We ran HSE06 on Se on O's site in ZnInGaO4 (R3m) (ordered model, (1 Ga + 3 Zn)-coordinated O site, neutral) (remark: its small supercell probably lowers the symmetry) and found that its Se–Zn interatomic distance (3 closest Zn neighbours) is 2.31 Å, its force constant k of the Se–Zn stretch (3 nearest Zn atoms) is 8.0 eV/Å², its nearest-neighbor Se–Ga distance is 2.35 Å and its bond-stretching force constant k between Se and its nearest Ga neighbor is 7.9 eV/Å².